DFT results

Ni/Si-terminated NiSi(010) with one Ni atom 5.0 Å below the surface replaced by Ga, c > a > b cell setting by rev-vdW-DF2 → height of Ga above the clean surface's top atoms -4.92 Å, displacement of Ga from the lattice site 0.09 Å, distance from Ga to the nearest Si 2.44 Å, distance from Ga to the nearest Ni 2.59 Å, Bader charge of Ga 0.18 e, largest displacement of a host atom 0.23 Å